{"compound": "BiBr3", "space_group": "P-31m", "system": "sheet, 2 layers", "method": "PBE+D3(BJ)", "electron affinity (EA) [eV]": 4.3}
{"compound": "ZrSi2", "space_group": "Cmcm", "method": "DFT (r2SCAN)", "near-Fermi-level density of states (DOS, window half-width ≈ 0.2 eV) [states/eV per atom]": 0.210}